We ran r²SCAN (on a learned potential's structures, which DFT didn't relax again where its forces were small, with any size correction from that potential's own relaxations) on MgSO4 (space group Cmcm) (ion: Mg, by: vacancy, directions: 3) and found that its E_m (Mg vacancy, 3D) is 2.39 eV.